CeThN2Te [Cmmm]
functional: r2SCAN meta-GGA
ΔEf: -1.9 eV per atom

ScSe [P6_3/mmc]
functional: r2SCAN+rVV10
calculated density: 5.03 g/cm^3
energy of cohesion: 5.22 eV per atom
DOS at the Fermi level: 0.281 per eV per atom

InScLa2 [P4/mmm]
functional: r2SCAN meta-GGA
calculated energy band gap: 0.0 eV

PbSnI4 [Pmm2]
functional: r2SCAN meta-GGA
highest hole effective mass in any crystal direction: 1.08 m_e
splitting between the top two valence bands at the VBM: 0.46 eV
closest approach in energy of the next band to the lowest conduction band in the vicinity of the CBM: 0.29 eV
smallest separation ΔE_min to the next band for near-edge hole states: 0.40 eV
energy separation between the CBM and the opposite-spin conduction band edge: 0.00 eV
splitting between the spin-up and spin-down valence band maxima: 0.00 eV

Lu2(CN2)3 [C2/m]
functional: HSE06 hybrid DFT
calculated Eg (direct): 5.04 eV

ThCr2Si2-type Ir2YSi2
functional: GGA-PBEsol
line resistivity at 8 nm linewidth and 300 K (square cross-section): 20.8 μΩ·cm

BaThN2 [P63/mmc]
functional: r2SCAN meta-GGA
calculated density: 8.40 g/cm^3
energy above the convex hull of competing phases: -100 meV/atom
energy of cohesion: 5.81 eV per atom

Zn2KRb2F7 [I4/mmm]
functional: r2SCAN, of the electrons alone, at long wavelengths
birefringence Δn: 0.006
refractive index: 1.499